Relaxed structures from a DFT study of the gas-phase abstraction B(CH3)3 + NH2 → B(CH2)(CH3)2 + NH3

They can include metastable forms and fragments. Learned potentials proposed many of the starting structures.

The products' complex (1 B, 3 C, 11 H and 1 N atoms, doublet), relaxed in ωB97X-D3(BJ):
16
pbc="F F F"
C -0.584 -0.333 1.472
H -0.134 -1.2 1.984
H -1.659 -0.567 1.354
H -0.507 0.517 2.177
B 0.172 -0.067 0.064
C 1.677 0.444 0.213
H 2.077 0.879 1.139
H -0.284 1.52 -1.505
H 2.432 0.334 -0.579
C -0.027 -1.236 -1.042
H 0.459 -2.166 -0.701
H 0.427 -0.992 -2.022
H -1.088 -1.489 -1.224
N -0.68 1.263 -0.605
H -1.659 1.023 -0.737
H -0.622 2.068 0.013
